| Compound | System | Theory | Remark | Result |
|---|---|---|---|---|
| silicon (100) surface in the 2×1 reconstruction with one fluorine atom bonded to each dimer atom | surface Si atom (bonded to 2 Si, and to C and Ga of the adsorbate; 1.2 Å below the adsorbate-free surface's top heavy atom) beside reacted GaMe3 (split into C2H6Ga (on Si) and CH3 (on Si)), adsorption density 0.85 nm⁻² | HSE06 ΔSCF on r2SCAN+rVV10 geometries | its lab check passed, but had no case like this; other products may be lower | Si 2p3/2 core-level binding energy (CLBE, from the surface's pre-adsorption vacuum level, aligned to one measured peak) 105.31 eV; XPS chemical shift of Si 2p3/2 from the substrate component -0.41 eV |
| α-cristobalite SiO2(101) with 4.9 single silanols per nm² | Si atom (in C6H18N3Si; bonded to 3 N, and to O of the surface) of the adsorbed product of the step O-H* + SiH(NMe2)3 → O-Si(NMe2)3* + H2, coverage 0.61 per nm² | r2SCAN ΔSCF on r2SCAN+rVV10 geometries | its lab check passed, but had no case like this; the product may have lower forms | Si 2p3/2 core-level binding energy (CLBE, from the surface's pre-adsorption vacuum level, aligned to one measured peak) 107.04 eV; XPS chemical shift of Si 2p3/2 from the substrate component -1.60 eV; Si 2p3/2 core-level shift excluding final-state screening, relative to the same line of the substrate -1.24 eV; final-state relaxation term in BE(Si 2p3/2) − BE(substrate Si 2p3/2) -0.36 eV |